First-principles data

crystal	space group	case	functional	remark	result
Nb6WRh	I4/mmm	neutral Nb vacancy (8-fold site), 32-atom cell	DFT (r2SCAN)	-	mean radial shift ⟨Δr⟩ of the defect's first neighbours (negative if inward) -0.058 angstrom; maximum change in position of a host atom 0.061 angstrom
Sc3GeS2	No. 71	(001) surface, 22.3 Å film	hybrid DFT (HSE06)	-	calculated band-gap energy 0.0 eV
ordered GeSb2S0.5Te3.5	No. 6	neutral native Ge interstitial, 28-atom cell, from the pure elements	PET-OMAD-S (machine-learned potential)	doubtful: it includes the strain energy of another functional's geometry	E_f 0.8 eV
UOs2	P63/mmc	(10-10) surface, 9.3 Å film	optPBE-vdW	-	E_vac − EF 4.1 eV
V3S4 (trivanadium tetrasulfide)	No. 12	(110) surface, 15.3 Å film	SCAN+rVV10	not the ground state; doubtful	magnetic moment per atom 0.4 Bohr magnetons per atom
Ba2CdAsBi	No. 36	Ge substituting for As, 1 in 6	DFT (PBEsol)	doubtful	total spin magnetic moment of the cell 0.464 μB; maximum local spin moment 0.104 μB
Nb6IrAu	No. 200	-	PBEsol+DMFT	-	calculated band-gap energy 0.0 eV
GdInO3	P63cm	F substituting for O (site 4 of 4), 1 in 18	DFT (r2SCAN)	-	substitutional energy -0.3 eV
NbSnPb	No. 9	-	DFT (r2SCAN)	-	V/N 23 A^3/atom
Hf2Zr2GaSi	No. 5	-	HISS	-	DOS within ~0.4 eV of EF 0.521 states/eV per atom; Zr4GaSi–Hf4GaSi mixing energy (I422 endmembers as reference) 1.212 meV atom⁻¹
ZrNbMn2	No. 225	(110) surface, 6.5 Å film	DFT (PBEsol)	-	E_vac − EF 4.3 eV
BaMg5Pt2	No. 71	(100) surface, 10.8 Å film	DFT (r2SCAN)	-	calculated band-gap energy 0.0 eV